r²SCAN gives Mn substituting for Ta in Hf2TaAu (P4/mmm) (1 in 8) (remark: doubtful: a missing or small moment may come from starting with too little spin, or none) a mean distance from the doped site to its 8 nearest neighbours of 2.802 Å and a change in volume per atom of -1.399 %.
r²SCAN predicts that Cd substituting for In in LaAgInGa (F-43m) (6.25% Cd) (remark: doubtful: the k-mesh, or the interpolation on it, may be too coarse) has a mean distance from the doped site to its 8 nearest neighbours of 3.033 Å.
r²SCAN gives substitutional tantalum on the calcium site in orthorhombic CaZrO₃ (1 of 8 replaced) (remark: doubtful: the result may have an error that comes from the set-up or the analysis) a mean distance from the doped site to its 8 nearest neighbours of 2.428 Å.
r²SCAN gives substitutional zinc on the bismuth site in tetragonal scheelite BiVO₄ (I4₁/a) (x_Zn = 12.5%) (remark: doubtful: the cells may differ in a second way, such as a distortion that only some of them made, so their differences needn't come from the stated change) a mean distance from the doped site to its 8 nearest neighbours of 2.462 Å.
r²SCAN predicts that substitutional iron on the ruthenium site (site 3 of 6) in Ru₆NiCu₂Al₅ (P4mm) (x_Fe = 8.33%) (remark: doubtful: the cells may be in different spin or electronic states, so their differences needn't come from the stated change) has a mean distance from the doped site to its 8 nearest neighbours of 2.571 Å and a change in volume per atom of 0.151 %.
r²SCAN predicts that substitutional iridium on the zirconium site in scheelite-type ZrSiO₄ (1 of 8 replaced) (remark: doubtful: the cells may differ in a second way, such as a distortion that only some of them made, so their differences needn't come from the stated change) has a mean distance from the doped site to its 8 nearest neighbours of 2.247 Å.
r²SCAN predicts that Ba substituting for Hf in cubic Hf3N4 (I-43d) (1 in 12) has a mean distance from the doped site to its 8 nearest neighbours of 2.685 Å and a change in volume per atom of 10.80 %.
r²SCAN+D3(BJ) gives substitutional lead on the zirconium site in ZrS₃ (P2₁/m) (1 of 8 replaced) a mean distance from the doped site to its 8 nearest neighbours of 2.979 Å and a change in volume per atom of 4.949 %.
r²SCAN predicts that substitutional strontium on the potassium site in K₂NaMnCl₆ (I4/m) (1 of 6 replaced) has a mean distance from the doped site to its 8 nearest neighbours of 3.136 Å and a change in volume per atom of 1.380 %.
r²SCAN gives In substituting for Al in Y2Co3AlGe4 (P-4m2) (1 in 4) a mean distance from the doped site to its 8 nearest neighbours of 2.780 Å.
HSE06+D3 predicts that substitutional tellurium on the hafnium site in HfS₃ (P2₁/m) (x_Te = 12.5%) (remark: doubtful: the cells may differ in a second way, such as a distortion that only some of them made, so their differences needn't come from the stated change) has a mean distance from the doped site to its 8 nearest neighbours of 2.757 Å.
r²SCAN predicts that substitutional hafnium on the lanthanum site (8-fold site) in La₄CuO₇ (C2/m) (x_Hf = 8.33%) (remark: doubtful: the result may have an error that comes from the set-up or the analysis) has a mean distance from the doped site to its 8 nearest neighbours of 2.561 Å.
r²SCAN gives Lu substituting for Pt in half-Heusler TiPtGe (F-43m) (6.25% Lu) (remark: doubtful: the cell's symmetry or starting geometry may have kept it from a lower structure) a mean distance from the doped site to its 8 nearest neighbours of 2.747 Å and a change in volume per atom of 2.329 %.
GGA-PBEsol predicts that substitutional arsenic on the manganese site in MnGa₄ (R-3m) (1 of 6 replaced) has a mean distance from the doped site to its 8 nearest neighbours of 2.783 Å and a change in volume per atom of 1.699 %.
GGA-PBEsol gives Pd substituting for Fe (next to 8 Fe) in Fe3Si (Fm-3m) (16.7% Pd) a mean distance from the doped site to its 8 nearest neighbours of 2.558 Å and a change in volume per atom of 8.915 %.
GGA-PBEsol predicts that Ir substituting for Y in YVO4 (I41/amd) (1 in 6) (remark: doubtful: a label or description may not fit the structure that was computed) has a mean distance from the doped site to its 8 nearest neighbours of 2.240 Å.